Simulation summary

Q: What does transition-state theory on rev-vdW-DF2//r²SCAN+rVV10 give for the etch step (*Si)2(*SiCl)SiCl + H2O(g) → (*Si)2SiCl(OH) + *SiHCl (H2O breaking the Si-Si dimer bond) on Si(100)-(2×1), with one Cl on each dimer atom (1.18 nm² cell) (remark: r2SCAN+rVV10 missed its lab check on barriers)?
A: The log10 of the reaction rate per free site in s⁻¹ from the gas phase at 1 Torr and 25 °C is -16.3, the log10 of the reaction rate per free site in s⁻¹ from the gas phase at 1 Torr and 250 °C is -8.4 and the log10 of the reaction rate per free site in s⁻¹ from the gas phase at 1 Torr and 600 °C is -4.1.

Q: What does transition-state theory on HSE06-D3(BJ)//r²SCAN+rVV10 give for the reaction OH* + MeSO3H → O3SMe* + H2O (surface group's replacement) on α-cristobalite SiO2(101) with 4.9 single silanols per nm² (1.63 nm² cell) (remark: not checked against measurements)?
A: The log10 of the reaction rate per free site in s⁻¹ from the gas at 1 Torr and 200 °C is 0.7, the log10 of the reaction rate per free site in s⁻¹ from the gas at 1 Torr and 300 °C is 0.6, the log10 of the reaction rate per free site in s⁻¹ from the gas at 1 Torr and 400 °C is 0.6, the log10(k/s⁻¹) from the adsorbed state at 100 °C is -1.1, the log10(k/s⁻¹) from the adsorbed state at 200 °C is 1.7 and the log10(k/s⁻¹) from the adsorbed state at 300 °C is 3.6.